DFT results

## Zn$_2$BeO$_3$(100) slab in Imm2
r²SCAN+rVV10 results
specific surface energy: 1.25 J m-2